DFT results

1. LaMg2SnN (space group P4/mmm): r²SCAN Vzz(La) -23.7 ×10²¹ V/m², (Vxx − Vyy)/Vzz at the La site 0.00, La quadrupolar coupling constant CQ (absolute value) 118 MHz, highest pure quadrupole resonance frequency of lanthanum 25.3 MHz, Vzz(Mg) -2.66 ×10²¹ V/m², (Vxx − Vyy)/Vzz at the Mg site 0.37